At the HSE12s+SOC level, the (100) surface of Mg2IrSi2 (P4/mbm) (12.4 Å film) (remark: doubtful: it includes the strain energy of another functional's geometry) shows a surface energy of 1.82 J m-2.
At the r2SCAN-L level, the cubic TiAs(001) surface (P213) (12.5 Å thick film) (remark: doubtful: it includes the strain energy of another functional's geometry) shows a surface energy of 1.04 J m-2.
According to optPBE-vdW, the monoclinic Pd2Pt4V(110) surface (C2/m) (3.5 Å thick film) (remark: doubtful: it includes the strain energy of another functional's geometry) has a surface energy of 1.91 J m-2.
According to SevenNet-0 (machine-learned potential), the orthorhombic In2Ti(100) surface (Cmmm) (8.5 Å thick film) has a surface energy of 0.79 J m-2.
At the HSEsol level, the (100) surface of LaNi2SnP (P4/nmm) (4.3 Å film) (remark: doubtful: it includes the strain energy of another functional's geometry) shows a surface energy of 1.20 J m-2.
According to r2SCAN, the (110) surface of NiTeO4 (Imma) (4.3 Å film) (remark: not the ground state) has a surface energy of 0.78 J m-2.
According to PBEsol, the monoclinic ordered HgSe0.2Te0.8(010) surface (Cm) (6.8 Å thick film) has a surface energy of 0.19 J m-2.
At the PET-MAD-S 1.6 (machine-learned potential) level, the orthorhombic Mo2Ti2CN(010) surface (Imm2) (4.2 Å thick film) shows a surface energy of 2.19 J m-2.
At the PET-OMat-S (machine-learned potential) level, the tetragonal ordered In0.4Ga0.6P(100) surface (I-4m2) (5.9 Å thick film) shows a surface energy of 0.69 J m-2.
According to r2SCAN, the orthorhombic CoHfSi2(001) surface (Cmcm) (7.8 Å thick film) has a surface energy of 1.66 J m-2.
At the r2SCAN level, the hexagonal CoScGe(10-10) surface (P-62m) (22.0 Å thick film) shows a surface energy of 2.15 J m-2.
According to PBEsol, the rhombohedral Rh2Cr2C(10-11) surface (R-3m) (7.0 Å thick film) has a surface energy of 2.66 J m-2.
According to MS-B86bl, the hexagonal PtHf6P2(10-10) surface (P-62m) (12.7 Å thick film) (remark: doubtful: it includes the strain energy of another functional's geometry) has a surface energy of 1.67 J m-2.
At the r2SCAN level, the monoclinic NiRuMo(010) surface (P21/m) (6.3 Å thick film) shows a surface energy of 2.67 J m-2.
At the PBEsol level, the (10-10) surface of TaMnGe (P-62m) (11.1 Å film) shows a surface energy of 2.70 J m-2.
At the MACE-MPA-0 (machine-learned potential) level, the tetragonal Ni5Pd2Fe(100) surface (I4/mmm) (7.3 Å thick film) shows a surface energy of 2.06 J m-2.